FeB-type LaSi / r²SCAN / avg. Bader vol. (La): 25.5 Å^3 / avg. Bader vol. (Si): 26.4 Å^3
K3LaNp2Te6 (C2/m) / r²SCAN+rVV10 / avg. Bader vol. (K): 22.5 Å^3 / avg. Bader vol. (La): 23.7 Å^3 / avg. Bader vol. (Np): 24.2 Å^3 / avg. Bader vol. (Te): 51.4 Å^3
CsPuAu₂Sb₂ (P-3m1) / r²SCAN+rVV10 / avg. Bader vol. (Cs): 39.7 Å^3 / avg. Bader vol. (Pu): 21.7 Å^3 / avg. Bader vol. (Au): 28.3 Å^3 / avg. Bader vol. (Sb): 32.7 Å^3
CePt (Cmcm) / r²SCAN / avg. Bader vol. (Ce): 20.6 Å^3 / avg. Bader vol. (Pt): 27.6 Å^3
Ce₂PdIn₈ (P4/mmm) / r²SCAN / avg. Bader vol. (Ce): 22.4 Å^3 / avg. Bader vol. (Pd): 21.7 Å^3 / avg. Bader vol. (In): 25.7 Å^3
Cr₂FeNi (Cmm2) / r²SCAN / avg. Bader vol. (Cr): 12.1 Å^3 / avg. Bader vol. (Fe): 11.9 Å^3 / avg. Bader vol. (Ni): 12.2 Å^3
LaCeAg₂Sb₄ (P4mm) / r²SCAN+rVV10 / avg. Bader vol. (La): 22.8 Å^3 / avg. Bader vol. (Ce): 21.7 Å^3 / avg. Bader vol. (Ag): 20.2 Å^3 / avg. Bader vol. (Sb): 30.5 Å^3
LaCeCu₂O₂Te₂ (Pm) / r²SCAN / avg. Bader vol. (La): 19.9 Å^3 / avg. Bader vol. (Ce): 19.4 Å^3 / avg. Bader vol. (Cu): 14.7 Å^3 / avg. Bader vol. (O): 13.5 Å^3 / avg. Bader vol. (Te): 33.2 Å^3
Na₃Ce₂MnS₆ (C2/m) / r²SCAN / avg. Bader vol. (Na): 9.4 Å^3 / avg. Bader vol. (Ce): 18.9 Å^3 / avg. Bader vol. (Mn): 12.5 Å^3 / avg. Bader vol. (S): 32.3 Å^3
UNiSi (Pnma) / r²SCAN / avg. Bader vol. (U): 20.0 Å^3 / avg. Bader vol. (Ni): 13.9 Å^3 / avg. Bader vol. (Si): 16.7 Å^3
Ni₄Pd₅ (I4/mmm) / r²SCAN / avg. Bader vol. (Ni): 11.2 Å^3 / avg. Bader vol. (Pd): 15.0 Å^3
CuPdS₄ (P-1) / r²SCAN+rVV10 / avg. Bader vol. (Cu): 13.0 Å^3 / avg. Bader vol. (Pd): 18.4 Å^3 / avg. Bader vol. (S): 20.9 Å^3